Computed values

r2SCAN+rVV10 gives the lutetium yttrium telluride LuYTe3 (C2) an electrons per atom (filled shells, Te 5p) of 4.6 and a band centre from the valence band top (filled shells, Te 5p) of -2.18 eV.

r2SCAN+rVV10 predicts that C14H10CdN6Zn (Cccm) has an electrons per atom (filled shells, N 2p) of 3.7, a band centre from the valence band top (filled shells, N 2p) of -2.83 eV, an electrons per atom (filled shells, H 1s) of 0.7 and a band centre from the valence band top (filled shells, H 1s) of -5.23 eV.